First-principles data

Crystal & Case & Theory & Remark & Initial-state O 1s binding-energy shift (relative to its element's mean in the defect-free film) [eV] & Initial-state O 1s binding-energy shift (relative to the same atom without the defect) [eV] \\
\hline
low-density amorphous structure of InGaZnO4 at 4.75 grams per cubic centimetre & O atom (bonded to 2 In and 1 Zn; 3.93 Å from the defect) at an O vacancy holding one H (charge -1; as H on metal; the missing O was bonded to 2 In, 1 Ga and 1 Zn; nearest metals Ga at 1.7 Å, Zn at 2.6 Å, In at 2.6 Å, In at 3.0 Å and Zn at 3.4 Å) & r2SCAN & not checked against measurements; a learned potential made the glass; it may ionize in a larger cell; metals trap two of the electrons, and in HSE06 such forms are almost never as stable as charge +1; includes a lasting rearrangement of the glass; without the cell's charged background, about 0.2 eV higher per unit of positive charge; with the core hole its sign may differ & -0.05 & -0.01 \\